| Crystal | Space group | Case | Method | Remark | Surface energy γ [J/m2] | experimental value |
|---|---|---|---|---|---|---|
| aluminum nitride | F-43m | (110) slab, 10.9 Å thick layer | WC | - | 2.4 | - |
| PdTiSi2 | P2_1/m | (010) slab, 7.0 Å thick layer | DFT-PBEsol | - | 1.6 | - |
| WMo | Cmmm | (010) surface, 9.0 Å film | EAM (force field) | - | 2.4 | - |
| MgGaAlO4 | R3m | (11-20) slab, 4.8 Å thick layer | BLYP | doubtful: it includes the strain energy of another functional's geometry | 0.7 | - |
| Al4Ni3 | C2/m | (001) slab, 9.0 Å thick layer | vdW-DF-cx | doubtful: it includes the strain energy of another functional's geometry | 1.8 | - |
| TaGeSi | C2 | (001) slab, 13.3 Å thick layer | PET-OMat-S (machine-learned potential) | - | 1.7 | - |
| PtLi | P-6m2 | (11-20) slab, 8.3 Å thick layer | DFT-PBEsol | doubtful: it includes the strain energy of another functional's geometry | 1.8 | - |
| digallium tritelluride | Cc | (010) slab, 6.4 Å thick layer | DFT-PBE | - | 0.2 | - |
| WC-type vanadium mononitride | - | (11-20) slab, 5.4 Å thick layer | DFT-PBEsol | - | 3.6 | - |
| ordered Mg0.6Zn0.4O | I4/mmm | (110) slab, 8.5 Å thick layer | WC | doubtful: it includes the strain energy of another functional's geometry | 1.1 | - |
| InSn | P4/mmm | (110) surface, 7.0 Å film | MACE-MPA-0 (machine-learned potential) | - | 0.4 | - |
| elemental silver | Fm-3m | (111) slab, 7.2 Å thick layer | DFT (LDA) | doubtful: it includes the strain energy of another functional's geometry | 1.2 | Ag (Fm-3m): mean surface energy 1.14 J/m² |
| HgAs2O6 | P-31m | (11-20) slab, 5.0 Å thick layer | DFT-PBE | - | 0.3 | - |
| ordered Hf0.5Ti0.5Si2 | F222 | (110) slab, 4.3 Å thick layer | DFT-PBE | - | 1.8 | - |
| Ti | P6/mmm | (0001) surface, 13.2 Å film | DFT-PBE | - | 2.5 | Ti (phase not stated): mean surface energy 1.7 J/m² (high temperature, printed temperature unit doubtful) |
| Ga3SbS4 | I4/mmm | (100) slab, 8.2 Å thick layer | SevenNet-0 (machine-learned potential) | - | -0.1 | - |
| HfZr3 | P63/mmc | (0001) surface, 7.6 Å film | DFT-PBE | - | 1.8 | - |
| rock salt yttrium antimonide | Fm-3m | (001) slab, 9.3 Å thick layer | DFT-PBE | - | 0.5 | - |
| AlZr2C MAX phase | P6_3/mmc | (11-20) slab, 8.2 Å thick layer | PET-OMat-S (machine-learned potential) | - | 1.8 | - |
| ordered KCl0.6Br0.4 | C2/m | (100) slab, 6.6 Å thick layer | PET-MAD-S 1.6 (machine-learned potential) | - | 0.4 | - |
| ordered Sc0.5Ga0.5N | P3m1 | (11-20) slab, 10.2 Å thick layer | SCAN | doubtful: it includes the strain energy of another functional's geometry | 1.4 | - |
| ZrMg | R-3m | (11-20) slab, 6.1 Å thick layer | EAM (force field) | - | 1.4 | - |
| TiP-type HfAs | - | (11-20) slab, 5.6 Å thick layer | DFT-r2SCAN | doubtful: it includes the strain energy of another functional's geometry | 1.6 | - |
| ordered GaP0.8As0.2 | Imm2 | (100) slab, 3.9 Å thick layer | DFT (LDA) | doubtful: it includes the strain energy of another functional's geometry | 0.8 | - |